Calculated properties

compound  space group  system  method  remark  result
rhombohedral TiCrC₂ (titanium chromium carbide)  R3̄m, No. 166  -  BLYP  -  average DOS within approximately ±0.2 eV of the Fermi level 0.538 states/eV per atom; average vF 2.653 10⁵ m/s
ThPd2H2  P6/mmm  -  DFT (PBEsol)  -  average DOS within approximately ±0.2 eV of the Fermi level 0.440 states/eV per atom
MnP-type NiGe  -  -  DFT (PBE)  -  average DOS within approximately ±0.2 eV of the Fermi level 0.290 states/eV per atom
NaTl-type NaIn (0 0 1)  -  7.4 Å film  DFT (PBE)  -  average DOS within approximately ±0.2 eV of the Fermi level 0.650 states/eV per atom
orthorhombic TiAlAs (titanium aluminum arsenide)  Fdd2, No. 43  (0 1 0) surface plane, 11.1 Å film  r²SCAN+rVV10  -  average DOS within approximately ±0.2 eV of the Fermi level 0.620 states/eV per atom
TiNbN2  I41/amd  (001) surface, 10.7 Å film  optB86b-vdW  -  average DOS within approximately ±0.2 eV of the Fermi level 0.454 states/eV per atom
tetragonal ordered Ti₀.₅Zr₀.₅N (1 1 0)  P4/mmm, No. 123  8.8 Å film  r²SCAN+SOC  -  average DOS within approximately ±0.2 eV of the Fermi level 0.422 states/eV per atom
WSi2  -  (110) film, about 11 Å thick, with Ta for the outermost W  DFT (PBE)  -  average DOS within approximately ±0.2 eV of the Fermi level 0.528 states/eV per atom
B1 LuS  -  -  DFT (PBE)  -  average DOS within approximately ±0.2 eV of the Fermi level 0.411 states/eV per atom; average vF 9.421 10⁵ m/s
Al3In  I4/mmm  (100) surface, 4.2 Å film  DFT (LDA)  -  average DOS within approximately ±0.2 eV of the Fermi level 0.606 states/eV per atom
NbC (niobium carbide)  -  slab cut parallel to the (110) plane, about 13 Å thick, with V for the outermost Nb  DFT (PBE)  -  average DOS within approximately ±0.2 eV of the Fermi level 0.517 states/eV per atom
C49 TiSi₂  Cmcm, No. 63  -  WC  -  average DOS within approximately ±0.2 eV of the Fermi level 0.272 states/eV per atom
hexagonal Cu₃Sn intermetallic  P6₃/mmc, No. 194  (0001) surface plane, 8.5 Å film  BLYP  -  average DOS within approximately ±0.2 eV of the Fermi level 0.302 states/eV per atom
WP2  C2/m  (100) surface, 3.7 Å film  AM05  doubtful  average DOS within approximately ±0.2 eV of the Fermi level 0.391 states/eV per atom
Au  -  slab cut parallel to the (111) plane, about 12 Å thick  DFT (PBE)  -  average DOS within approximately ±0.2 eV of the Fermi level 0.298 states/eV per atom
tetragonal Nb₂Cr₂CN (1 1 0)  P4mm, No. 99  6.4 Å film  DFT (r2SCAN)  -  average DOS within approximately ±0.2 eV of the Fermi level 0.505 states/eV per atom